Computed values

CsOsTeO6 [P4122] by HSE06 -> bandgap calculated with the HSE06 hybrid functional 1.85 eV
lithium strontium europium fluoride Li2SrEuF6 [Fm-3m, cubic] by HSE06 -> bandgap calculated with the HSE06 hybrid functional 3.88 eV
cesium copper iron bromide Cs2CuFeBr6 [I4/mmm, tetragonal] by HSE06 -> bandgap calculated with the HSE06 hybrid functional 1.38 eV
sodium ruthenium niobium oxide Na2RuNbO6 [P21/c, monoclinic] by HSE06 -> bandgap calculated with the HSE06 hybrid functional 1.18 eV